Ba3LaNb2O9 (space group P-3m1); r²SCAN; total magnetic moment per atom: 0.02 μB per atom
VW2MnB4 (space group Pmm2); r²SCAN; total magnetic moment per atom: 0.34 μB per atom
Rb2UI4Cl2 (space group C2/m); r²SCAN+U; total magnetic moment per atom: 0.22 μB per atom
Fr3Mn2Cl8 (space group C2/m); r²SCAN+U+rVV10; total magnetic moment per atom: 0.69 μB per atom
Mg2Co3Ga4 (space group Fmmm); r²SCAN; total magnetic moment per atom: 0.00 μB per atom
Fe4Pd4Pt (space group I4/mmm); r²SCAN; total magnetic moment per atom: 1.62 μB per atom
Na2CaGdF8 (space group I-4m2); r²SCAN; total magnetic moment per atom: 0.50 μB per atom
Cr4ZnC2P (space group P-6m2); r²SCAN; total magnetic moment per atom: 0.00 μB per atom
murchisite (Cr5S6) (space group P-31c); r²SCAN; total magnetic moment per atom: 0.31 μB per atom; vs experiment: saturation moment per atom = 0.05 μB (ordered NiAs type, maximum value, in ferrimagnetic state above 158 K)
LaGd2Mg3Ir3 (space group Amm2); r²SCAN; total magnetic moment per atom: 0.00 μB per atom
ScZrAl2 (space group P4/mmm); r²SCAN; total magnetic moment per atom: 0.00 μB per atom
Ti5Fe4Pt (space group P4/mmm); r²SCAN; total magnetic moment per atom: 0.22 μB per atom